First-principles data

## YWN3 (Pna21)
r2SCANh results
ΔEf: -1.17 eV/atom

## ZrTi2B6 (P6/mmm)
r2SCAN results
ΔEf: -1.06 eV/atom

## SnTi6Pb2Sr3O18 (P3m1, trigonal)
r2SCAN results
ΔEf: -2.97 eV/atom

## Ga2ZnCuBa8N8 (C2/m, monoclinic)
optB86b-vdW results
ΔEf: -0.61 eV/atom

## ZrTe2S (P2_1/m, monoclinic)
r2SCAN+D4 results
ΔEf: -1.04 eV/atom

## Ca-Pt-Be compound CaPt2Be2 (I4/mmm, tetragonal)
r2SCAN results
ΔEf: -0.79 eV/atom

## In2CdGeN4 (I-4, tetragonal)
r2SCAN+rVV10 results
ΔEf: -0.12 eV/atom

## iron aluminum telluride (Fe2Al3Te2) (P2/m, monoclinic)
r2SCAN results
ΔEf: -0.28 eV/atom

## ordered In0.5Ga0.5S (R3m, rhombohedral)
r2SCAN+rVV10 results
ΔEf: -0.70 eV/atom

## ordered Mg0.5Zn0.5As (P2_1/c, monoclinic)
r2SCAN+rVV10 results
ΔEf: -0.37 eV/atom

## lanthanum copper oxide (LaCuO2) (P6_3/mmc, hexagonal)
r2SCAN results
ΔEf: -2.50 eV/atom

## tantalum selenide (Ta5Se8) (Pmma, orthorhombic)
r2SCAN+rVV10 results
ΔEf: -0.91 eV/atom

## ThMg2SiN4 (P3_121, trigonal)
r2SCAN results
ΔEf: -1.28 eV/atom

## Bi4O4I3Cl (Amm2, orthorhombic)
r2SCAN+rVV10 results
ΔEf: -1.19 eV/atom

## HfZrB4 (P6/mmm)
r2SCAN results
ΔEf: -1.08 eV/atom

## SrOs3RhB4 (P2)
r2SCAN results
ΔEf: -0.36 eV/atom

## ordered K0.75Li0.25Br (R-3c, rhombohedral)
r2SCAN+rVV10 results
ΔEf: -1.88 eV/atom

## InSb3S6 (P2_1/m, monoclinic)
r2SCAN+rVV10 results
ΔEf: -0.40 eV/atom

## tantalum vanadium oxide (Ta2VO6) (Pbcn, orthorhombic)
r2SCAN+U results
ΔEf: -3.02 eV/atom

## chromium titanium vanadium oxide (CrTi2V2O8) (P1, triclinic)
r2SCAN+U results
ΔEf: -2.79 eV/atom

## Na-Sr-Mg compound NaSrMg (Imma, orthorhombic)
r2SCAN results
ΔEf: 0.01 eV/atom

## Ta-Fe-Ru-In compound TaFeRuIn (F-43m, cubic), no spin
r2SCAN+rVV10 results
ΔEf: -0.13 eV/atom

## V2SiO5 (Fddd, orthorhombic)
r2SCAN results
ΔEf: -2.79 eV/atom

## ZrMgY2LiN4 (R3m, rhombohedral)
r2SCAN results
ΔEf: -1.54 eV/atom

## lithium palladium silicide (Li2PdSi) (P6_3/mmc, hexagonal)
r2SCAN results
ΔEf: -0.42 eV/atom

## InGe3As3Se (F222, orthorhombic)
HSE06 results
ΔEf: -0.10 eV/atom

## potassium scandium titanium oxide (KScTi2O6) (R-3, rhombohedral)
PBE0 results
ΔEf: -3.15 eV/atom

## Sc4CON2 (R-3m)
r2SCAN results
ΔEf: -2.10 eV/atom

## indium sulfide (InS) (P6_3/mmc, hexagonal)
HSE06+D3 results
ΔEf: -0.63 eV/atom
observed: InS (Pnnm): formation enthalpy = -138.1 kJ/mol (298.15 K)

## francium magnesium fluoride (FrMgF3) (Pm-3m, cubic)
HSE06 results
ΔEf: -3.19 eV/atom

## titanium tungsten oxide (TiWO5) (P4/n, tetragonal)
r2SCAN+U results
ΔEf: -2.61 eV/atom

## TcMo4GeB2 (I4/mcm, tetragonal)
r2SCAN results
ΔEf: -0.29 eV/atom